Computed values

At the PET-OMat-S (machine-learned potential) level, V₄CoNi₃Si₄ (Pmm2) shows an E_f of -0.23 eV/atom.

According to PBEsol, Cd3HgS4 (Pmm2) has an E_f of -0.54 eV/atom.

According to AM05, ordered Ta₀.₅Nb₀.₅C (P3̄m1) (remark: doubtful: it includes the strain energy of another functional's geometry) has an E_f of -0.41 eV/atom.

At the HSE06 level, BaAg₂Si (P6₃/mmc) (remark: doubtful: it includes the strain energy of another functional's geometry) shows an E_f of -0.17 eV/atom.

According to BEEF-vdW, Fe₇Al₂ (P3̄m1) (remark: doubtful: it includes the strain energy of another functional's geometry) has an E_f of -0.17 eV/atom.

At the RPA@PBEsol level, RuNi₂Ga (P4/mmm) (remark: doubtful: it includes the strain energy of another functional's geometry) shows an E_f of -0.15 eV/atom.

At the r2SCAN+SOC level, Li2Tl2SiS6 (Cc) shows an E_f of -0.79 eV/atom.

According to PBEsol+D3(BJ), ordered CdS₀.₂₅Se₀.₅Te₀.₂₅ (I4̄2m) (remark: doubtful: it includes the strain energy of another functional's geometry) has an E_f of -0.46 eV/atom.

According to PBEsol, MnPt₂Co₃ (C2/m) has an E_f of -0.02 eV/atom.

At the r²SCAN level, In3AlSb4 (R-3m) shows an E_f of -0.02 eV/atom.

According to mBEEF, Co₃Pt (P6̄m2) (remark: doubtful: it includes the strain energy of another functional's geometry) has an E_f of -0.07 eV/atom.

According to r²SCAN, HfSn₂SiO₈ (Immm) has an E_f of -2.54 eV/atom.

According to PET-OMat-S (machine-learned potential), Zr₃Ru₂Si₄ (C2/m) has an E_f of -0.83 eV/atom.

According to r²SCAN, RuSi₂ (P4/mmm) has an E_f of -0.40 eV/atom. Measurements on RuSi2 (phase not stated) find a formation enthalpy of -16 kcal/mol, or -0.231 eV/atom (298 K).

According to PBEsol, RbMgAuTe2 (I-4m2) has an E_f of -0.72 eV/atom.

At the PET-OMat-S (machine-learned potential) level, ordered Hf₀.₇₅Zr₀.₂₅Fe (P4/mmm) shows an E_f of -0.31 eV/atom.

At the vdW-DF2 level, CaTiBr₅ (C2/c) (remark: doubtful: it includes the strain energy of another functional's geometry) shows an E_f of -1.98 eV/atom.

At the LDA level, VWZr2C4 (R-3m) (remark: doubtful: it includes the strain energy of another functional's geometry) shows an E_f of -0.60 eV/atom.

At the PBEsol level, Mg₅VO₆ (C2/m) shows an E_f of -2.61 eV/atom.

At the PBEsol level, YCoF5 (C2/c) shows an E_f of -3.04 eV/atom.

According to SevenNet-l3i5 (machine-learned potential), RuAs₄ (C222₁) has an E_f of -0.26 eV/atom.

According to WC, AgPb₂As₃ (Cc) (remark: doubtful: it includes the strain energy of another functional's geometry) has an E_f of 0.22 eV/atom.

According to r²SCAN, LaCoPbN (P4/nmm) has an E_f of -0.41 eV/atom.

According to r²SCAN, Y₄PtGa₃ (Imm2) has an E_f of -0.91 eV/atom.